amorphous In-Ga mixed oxide with a molar In-to-Ga ratio of 1:2, Ga atom (bonded to 4 O; to 5 O without the defect; 2.32 Å from the defect) at an O vacancy (charge 0; the missing O was bonded to 3 Ga; nearest metals Ga at 1.4 Å, Ga at 1.6 Å, Ga at 2.3 Å, In at 3.2 Å and In at 3.7 Å)
functional: HSE06 on r2SCAN geometries
remark: such values missed their lab check; a learned potential made the glass; includes a lasting rearrangement of the glass
⁷¹Ga quadrupole coupling constant (C_Q): -19.2 MHz

amorphous Ga-Zn mixed oxide with a molar Ga-to-Zn ratio of 1:2, O atom (bonded to 2 Ga and 1 Zn; 2.74 Å from the defect) at an O vacancy (charge 0; the missing O was bonded to 3 Ga and 1 Zn; nearest metals Ga at 1.6 Å, Ga at 1.7 Å, Ga at 2.1 Å, Zn at 2.4 Å and Ga at 3.1 Å)
functional: r2SCAN
remark: such values missed their lab check; a learned potential made the glass
NQCC C_Q for ¹⁷O: 4.75 MHz
quadrupolar asymmetry: 0.75

the reaction AlCl3* → AlCl2* + Cl* on Al/Sc-terminated Al3Sc(111) precovered with 3.0 (Cp) per nm², 2.03 nm² cell
functional: rev-vdW-DF2
remark: this method missed its lab check on clean surfaces' barriers; the surface itself rearranges; the saddle has no imaginary mode on a rigid slab; may include a further rebuilding of the surface
intrinsic activation energy of the surface step, from the adsorbed reactant: 0.33 eV

4H-CSi in P6_3mc, Mg-Si pair (Mg(Si)–Si(C)), 4H structure, net charge +3, Cs-symmetric geometry
functional: RPBE at r2SCAN's lattice
mean Si–C distance (defect Si to 3 C neighbours): 1.847 angstrom

H_i defect in amorphous In-Ga-Zn oxide, cation ratio In:Ga:Zn = 10:1:1, 177-atom cell, configuration 2
functional: HSE06 (relaxed in HSE06) + transition-state theory with r2SCAN prefactors
remark: a learned potential made the glass; the activation energy is too high, to judge by measurements
log10(D [cm²/s]) (q = +1, T = 100 °C): -19.5
log10(D [cm²/s]) (q = +1, T = 200 °C): -15.6
log10(D [cm²/s]) (q = +1, T = 300 °C): -13.1
log10(D [cm²/s]) (q = +1, T = 400 °C): -11.4

amorphous In-Ga-Zn oxide (In:Ga:Zn = 1:2:1), Ga atom (neighbours O at 1.87, 1.88, 2.12 and 2.16 Å; H at 1.59 Å; nearest metal Zn at 3.00 Å; 1.59 Å from the defect) at an O vacancy holding one H (charge +1; as H on metal; the missing O was bonded to 1 In and 2 Ga; nearest metals Ga at 1.8 Å, In at 2.3 Å, Zn at 2.8 Å, Zn at 2.8 Å and Zn at 3.1 Å)
functional: r2SCAN
remark: such values missed their lab check; a learned potential made the glass
⁷¹Ga quadrupole coupling constant (C_Q): 30.0 MHz
quadrupolar asymmetry: 0.50

shorted capacitor of polar (Pca21) Hf0.5Zr0.5O2 (001) on Ti-ended TiN(111) and under Al(111), 8 cation planes thick, ordered alloy, rock-salt TiN and fcc Al strained to fit the film, abrupt single-domain model, polarization counted from cubic fluorite, polarized away from the top interface, planes counted from the interface that the polarization points away from
functional: r2SCAN+rVV10
remark: not checked against measurements; the top electrode is strained by up to 6.9%; an electrode reconstructed; the film became distorted at an interface
PDOS of cation plane 1 at the Fermi level: 0.11 per eV per cation
PDOS of cation plane 2 at the Fermi level: 0.0066 per eV per cation
PDOS of cation plane 3 at the Fermi level: 0.00052 per eV per cation
PDOS of cation plane 4 at the Fermi level: 0.00012 per eV per cation
PDOS of cation plane 5 at the Fermi level: 0.00065 per eV per cation
PDOS of cation plane 6 at the Fermi level: 0.0099 per eV per cation

Si2Zr in Cmcm, Mg on the Zr site
functional: r2SCAN
Bader charge on Mg: 1.66 e
Mg magnetic moment: 0 μ_B
relaxation volume: 0.8 Å3
shortest magnesium-silicon distance: 2.73 angstrom